[TASK] interstitial Zn near the interface of amorphous SiO2 on amorphous InGaZnO4 (model 2), 0.7 Å into the amorphous SiO2 from interface 1, bonded to 4 O at charge +2, bonded to 4 O at charge 0 (remark: one site in one model; one charge is only metastable; includes a wider rearrangement of the stack; the same calculation in HSE06 missed its lab check): (+2/+1) charge transition level above the a-InGaZnO4 VBM = 2.53 eV
[r2SCAN] an O vacancy with added NH near the interface of amorphous Al2O3 on amorphous InGaZnO4, 1.5 Å into the amorphous InGaZnO4 from interface 1 (remark: one site in one model; a metastable level in HSE06; the glass itself may hold the carrier; the passivant doesn't stay bonded at the defect; includes a wider rearrangement of the stack; an unsure charge correction; the same calculation in HSE06 missed its lab check): (+5/+4) charge transition level above the a-InGaZnO4 VBM = 1.48 eV, (+4/+3) charge transition level above the a-InGaZnO4 VBM = 0.82 eV
[HSE06] near-interface Ga_Hf in an a-HfO2/a-InGaZnO4 stack, 8-coordinated site (all O) in amorphous HfO2, 0.6 Å away from interface 2 (remark: one site in one model; a metastable level; this method missed its lab check): (0/-1) charge transition level above the a-InGaZnO4 VBM = 1.45 eV, trap level (0/-1) below EC of a-InGaZnO4 = 1.17 eV, (0/-1) charge transition level above the a-HfO2 VBM = 0.94 eV, trap level (0/-1) below EC of a-HfO2 = 4.62 eV